{"compound": "Zr3BN", "space_group": "R32", "system": "on the lattice of Zr3CN", "method": "r²SCAN", "electronic DOS in a window of about ±0.2 eV centered on the Fermi energy [states/eV per atom]": 0.502}